Computed values

Q: What does DFT (r2SCAN) give for hexagonal CoNiP [P-62m]?
A: The cell volume per atom is 10.5 Å3/atom.

Task: estimate the r²SCAN+rVV10 result for SrTiO3 [R-3c].
Answer: density 5.15 g/cc, formation energy with respect to competing phases -53 meV/atom and cohesive energy 6.61 eV/atom
Measurements on SrTiO3 (Pm-3m) find a density of 5.13 g/cm³ (specific gravity).

Task: estimate the DFT (r2SCAN) result for Pb2OSe [Pnma, orthorhombic].
Answer: cell volume per atom 25.0 Å3/atom

Task: estimate the DFT-PBEsol result for SiGe on −1.6%-strained Si2Ge5Sn.
Answer: strain magnitude in the barrier 1.38 %